Calculations on a Cl atom (bonded to Al, and to Ru of the surface) of intact adsorbed AlMe2Cl on (0001) face of ruthenium with 25% of its hcp hollows filled by oxygen in a 2×2 superstructure (adsorption density 0.99 nm⁻²) with r2SCAN on r2SCAN+rVV10 geometries yield a ground-state Bader charge of Cl of -0.68 e, a Bader charge on Cl in the core-hole state, including the charge of the hole of -0.07 e and a change in adsorbate Bader electron population from the ground state to the core-hole state (overestimates electron transfer) of 0.38. Calculations on rock-salt ZnO doped with 8.33 at.% Cd (cation basis) (no applied stress, one SQS realization with cell contents Zn₄₄Cd₄O₄₈) with DFT (r2SCAN) (remark: the same calculation in HSE06 missed its lab check) yield a computed band-gap energy (counting any defect levels) of 1.26 eV. With HSE06-D3(BJ)//r2SCAN+rVV10, we obtain for the etch step (*O)3Si(OH) + HF(g) + HF(g) → (*O)2SiF(OH) + *OH + HF(g) (HF breaking the Si-O back bond, with a second HF as the proton's relay) on amorphous SiO₂ surface bearing 4.1 OH per square nanometre (one Si at the site coordinated before the step to O at 1.60, 1.63, 1.64 and 1.64 Å, 1.45 nm² simulation cell) (remark: not checked against measurements; one patch of a glass that a learned potential made; one site of one small amorphous model; the surface is metastable, as it has a lower form) a joint adsorption energy of both molecules prior to reaction, with negative values for bound states of -0.90 eV, an energy of reaction between the separated reactants and the separated products of -0.95 eV, a most favorable ΔEr among the sites examined, with reactants and products both at infinite separation of -1.56 eV and an energy change from the separated reactants to the products as adsorbed, desorption not included of -1.17 eV. With DFT (r2SCAN), we obtain for an O atom (bonded to 2 In and 1 Ga; 2.96 Å from the defect) at an O vacancy holding one H (charge -1; as H on metal; the missing O was bonded to 2 In and 1 Zn; nearest metals Zn at 1.8 Å, In at 2.3 Å, In at 2.3 Å, Ga at 3.2 Å and Ga at 3.7 Å) in a-InGaZnO₄ at a low density of 4.75 g/cm³ (remark: not checked against measurements; a learned potential made the glass; metals trap two of the electrons, and in HSE06 such forms are almost never as stable as charge +1; without the cell's charged background, about 0.2 eV higher per unit of positive charge; with the core hole its sign may differ) an initial-state ΔBE(O 1s) vs. the O mean in the defect-free film of -0.40 eV and a change in the atom's initial-state O 1s binding energy on introducing the defect of -0.06 eV. Calculations on bismuth substituting for hafnium (BiHf) in tetragonal hafnium dioxide with DFT (r2SCAN) yield a Bader charge on Bi for defect charge state q = +1 of 2.62 e and a Bader charge on Bi for defect charge state q = -1 of 2.05 e. Calculations on splitting of BH₂N(CH₃)₂* into co-products N(CH₃)₂* and BH₂* on the (110) face of molybdenum with harmonic transition-state theory on optB88-vdW//rev-vdW-DF2 (remark: the same calculation in rev-vdW-DF2 missed its lab check on barriers) yield a log10(k1/s⁻¹), forward step, T = 200 °C of 1.9, a log10(k1/s⁻¹), forward step, T = 300 °C of 4.0, a log10(k1/s⁻¹), forward step, T = 400 °C of 5.6, a log10 of the reverse rate coefficient in s⁻¹ per surface site at 300 °C, for unit coverages of the reacting species of 5.2 and a log10 of the probability of reaction per surface impingement from the gas at 300 °C of 0.0. With ωB97M-V/C-PCM//B3LYP-D4, we obtain for the aqueous reaction of water with the SiO₂ model cluster Si(OH)₃-OSi(OH)F₂ that breaks the Si–O bond (pure water, 3 explicit water molecules added, via the associative pathway) (remark: this method missed its lab check) a ΔGRC relative to isolated reactants (T = 25 °C) of 2.1 kJ mol⁻¹, a ΔGIM relative to the sum of the isolated reactants (adduct intermediate, T = 25 °C) of 76.1 kJ mol⁻¹ and a Gibbs free energy change from the separated reactants to the product complex at 25 °C of 17.9 kJ mol⁻¹. With DD-PBE0, we obtain for F on O's site in amorphous In-Ga-Zn oxide (In:Ga:Zn = 1:3:6) (at an O site originally bonded to Ga at 1.85 Å, Zn at 1.96 Å, Zn at 2.05 Å, In at 2.63 Å, Fermi level at the conduction band minimum, against ½F2 and ½O2) (remark: a learned potential made the glass; not checked against measurements; one site in one model) a defect formation energy, q = +1 of -0.03 eV and a defect formation energy, q = -1 of -0.04 eV. With r2SCAN + T-matrix and Boltzmann transport, we obtain for carbon in an interstitial position (Cᵢ) in wurtzite aluminum nitride (charge +2, defect conc. 1E20 cm-3, w/o free-carrier scattering) (remark: this method missed its lab check on dopants that give free carriers; the defect's scattering is probably a little low) a phonon thermal conductivity normal to the c-axis at 300 K of 112 W/m-K and a κL ∥ c at 300 K of 115 W/m-K. With RPBE//rev-vdW-DF2, we obtain for the reaction CH2OH* → HCHO* + H* on Al/Ir-terminated IrAl(110) an Ea from the adsorbed reactant of 0.53 eV. With transition-state theory on RPBE//r2SCAN+rVV10, we obtain for the reaction Si2H6(g) → Si2H5* + H* (dissociative adsorption) at two neighbouring rebonded atoms at a step's foot (bare Si and bare Si) on otherwise H-passivated Si(001)-2×1 surface with rebonded SB steps (4.73 nm² slab cell) (remark: r2SCAN+rVV10 missed its lab check on barriers) a log10 r (r in s⁻¹ per free site), from the gas phase at 1 Torr and 400 °C of 0.3, a log10 r (r in s⁻¹ per free site), from the gas phase at 1 Torr and 600 °C of 0.8, a log10 r (r in s⁻¹ per free site), from the gas phase at 1 Torr and 800 °C of 1.2 and a log10 r (r in s⁻¹ per free site), from the gas phase at 1 Torr and 1000 °C of 1.5. Calculations on the reaction [C5H7O2]* + HfCl4 → Cl* + [C5H7O2]HfCl3* at a full inhibitor layer of acetylacetone (enol) (bound by Hacac + OH* → C5H7O2* + H2O; 3.6 per nm²) on amorphous Al2O3 with 7.2 OH per nm² (1.11 nm² cell) with ωB97M-V//r2SCAN+rVV10 (remark: not checked against measurements; a product has no bond to the surface, and might desorb; one patch of a glass that a learned potential made; the slab has a lower form) yield an energy of the adsorbed products relative to the separated reactants of -1.96 eV.